Computed values

crystal, system, functional, remark, result
gas-phase reaction GeH3(OtBu) → GeH3 + OtBu, -, CCSD(T)//PBE0-D3(BJ), not checked against measurements, "bond dissociation enthalpy, ΔH_298 371.8 kJ mol⁻¹"
gas-phase reaction FeBr2 → FeBr + Br, -, ωB97M(2)//PBE0-D3(BJ), a ground state's spin is unsure, "bond dissociation enthalpy, ΔH_298 395.2 kJ mol⁻¹"
the gas-phase reaction Hf(NMe2)3(NEt2) → Hf(NMe2)2(NEt2) + NMe2, -, ωB97M(2)//PBE0-D3(BJ), not checked against measurements, "bond dissociation enthalpy, ΔH_298 399.5 kJ mol⁻¹"
gas-phase reaction CrO3 → CrO2 + O, -, ωB97M(2)//PBE0-D3(BJ), not checked against measurements; far from the other functionals, "bond dissociation enthalpy, ΔH_298 533.8 kJ mol⁻¹"
gas-phase reaction Mo(NtBu)2Me2 → Mo(NtBu)2Me + Me, -, r2SCAN-D4//PBE0-D3(BJ), -, "bond dissociation enthalpy, ΔH_298 278.6 kJ mol⁻¹"
gas-phase reaction SiCl3(NSi2H6) → SiCl3 + NSi2H6, NSi2H6: disilylamido, PBE0-D3(BJ), not checked against measurements, "bond dissociation enthalpy, ΔH_298 462.2 kJ mol⁻¹; ΔS of reaction at T = 298 K and p = 1 bar 203 J/(mol K)"
gas-phase reaction Si(vinyl)4 → Si(vinyl)3 + vinyl, -, PBE0-D3(BJ), not checked against measurements, "bond dissociation enthalpy, ΔH_298 376.4 kJ mol⁻¹; ΔS of reaction at T = 298 K and p = 1 bar 181 J/(mol K)"
gas-phase reaction InF3(NH3) → InF3 + NH3, -, PBE0-D3(BJ), this method missed its lab check, "bond dissociation enthalpy, ΔH_298 137.0 kJ mol⁻¹; ΔS of reaction at T = 298 K and p = 1 bar 129 J/(mol K)"
the gas-phase reaction HfBr3 → HfBr2 + Br, -, PBE0-D3(BJ), not checked against measurements, "bond dissociation enthalpy, ΔH_298 440.0 kJ mol⁻¹; ΔS of reaction at T = 298 K and p = 1 bar 122 J/(mol K)"
gas-phase reaction NbF4(NMe2) → NbF4 + NMe2, -, CCSD(T)//PBE0-D3(BJ), not checked against measurements, "bond dissociation enthalpy, ΔH_298 308.9 kJ mol⁻¹"
the gas-phase reaction HfF2(OH)2 → HfF2(OH) + OH, -, r2SCAN-D4//PBE0-D3(BJ), not checked against measurements, "bond dissociation enthalpy, ΔH_298 536.4 kJ mol⁻¹"
gas-phase reaction AlF3(PMe3) → AlF3 + PMe3, -, ωB97M(2)//PBE0-D3(BJ), this method missed its lab check, "bond dissociation enthalpy, ΔH_298 142.8 kJ mol⁻¹"
gas-phase reaction Zn(MeCp)2 → Zn(MeCp) + MeCp, -, PBE0-D3(BJ), not checked against measurements, "bond dissociation enthalpy, ΔH_298 234.2 kJ mol⁻¹; ΔS of reaction at T = 298 K and p = 1 bar 185 J/(mol K)"
the gas-phase reaction GaH2(OMe) → GaH2 + OMe, -, ωB97M-V//PBE0-D3(BJ), not checked against measurements, "bond dissociation enthalpy, ΔH_298 385.3 kJ mol⁻¹; G(products) − G(reactants) at 298 K and 1 bar 339 kJ mol⁻¹; G(products) − G(reactants) at 500 K and 1 bar 307 kJ mol⁻¹; G(products) − G(reactants) at 700 K and 1 bar 276 kJ mol⁻¹"
gas-phase reaction MoO2(NEt2)2 → MoO2(NEt2) + NEt2, -, CCSD(T)//PBE0-D3(BJ), not checked against measurements, "bond dissociation enthalpy, ΔH_298 331.3 kJ mol⁻¹"
gas-phase reaction AgCl(CO) → AgCl + CO, -, ωB97M-V//PBE0-D3(BJ), not checked against measurements, "bond dissociation enthalpy, ΔH_298 93.4 kJ mol⁻¹; G(products) − G(reactants) at 298 K and 1 bar 51 kJ mol⁻¹; G(products) − G(reactants) at 500 K and 1 bar 21 kJ mol⁻¹; G(products) − G(reactants) at 700 K and 1 bar -9 kJ mol⁻¹"